First-principles data

ordered Sn1.5Ge1.5C [No. 160]
functional: PBE
remark: doubtful: it includes the strain energy of another functional's geometry
ΔE_mix vs. P-43m Sn3C5 and P-43m Sn3Ge5: 138.5 meV per atom